Task: estimate the PBEsol result for ScZr2Au3Al3 [Amm2] (+2% biaxial strain in the (001) plane).
Answer: volume 18.5 Å³ per atom

Task: estimate the r2SCAN result for Sr2Pt4SnGeSi2 [No. 115] (P = 4 GPa).
Answer: density of states within about 0.2 eV of the Fermi level 0.385 states/eV per atom

Q: What does r2SCAN give for Cs2KMoBrCl5 [I4mm]?
A: The largest spin moment on one atom is 2.499 μB.

Q: What does HSE06 give for Na2HgSiS3Se [No. 8]?
A: The calculated smallest direct gap is 2.767 eV.

Q: What does HSE06 give for Cu3AgCd2Si2Se4Te4 [No. 5]?
A: The calculated band gap is 1.08 eV.

Task: estimate the HSE06 result for Pb3SnHg2Te6 [No. 156] (remark: doubtful: it includes the strain energy of another functional's geometry).
Answer: formation energy -0.27 eV per atom

Q: What does AK13 give for Cd6MgZnS6Se2 [No. 42] (biaxially strained by +3.6% in the (010) plane, cell otherwise fixed)?
A: The calculated smallest direct gap is 2.411 eV.

Q: What does r²SCAN+D3(BJ) give for K2UO4 [No. 65]?
A: The static dielectric constant is 6.9.